Simulation summary

Hf4CoPd intermetallic (P4/mcc, #124) by r2SCAN → Hf 5d projected DOS at the Fermi level (states/eV per Hf atom) 0.98, Co 3d projected DOS at the Fermi level (states/eV per Co atom) 0.77, Pd 4d projected DOS at the Fermi level (states/eV per Pd atom) 0.12
ordered Ag2In0.5Ga0.5 (C2/m, #12) by r2SCAN → Ag 4d projected DOS at the Fermi level (states/eV per Ag atom) 0.052, In 5s projected DOS at the Fermi level (states/eV per In atom) 0.082, In 5p projected DOS at the Fermi level (states/eV per In atom) 0.47, Ga 4s projected DOS at the Fermi level (states/eV per Ga atom) 0.073, Ga 4p projected DOS at the Fermi level (states/eV per Ga atom) 0.53
Ca2Au6In3 (Cmmm) by r2SCAN → Ca 3d projected DOS at the Fermi level (states/eV per Ca atom) 0.31, Au 5d projected DOS at the Fermi level (states/eV per Au atom) 0.072, In 5s projected DOS at the Fermi level (states/eV per In atom) 0.12, In 5p projected DOS at the Fermi level (states/eV per In atom) 0.53
Sc4AsPS2 (P2/m, #10) by r2SCAN → Sc 3d projected DOS at the Fermi level (states/eV per Sc atom) 0.64, As 4s projected DOS at the Fermi level (states/eV per As atom) 0.003, As 4p projected DOS at the Fermi level (states/eV per As atom) 0.078, P 3p projected DOS at the Fermi level (states/eV per P atom) 0.060, S 3p projected DOS at the Fermi level (states/eV per S atom) 0.065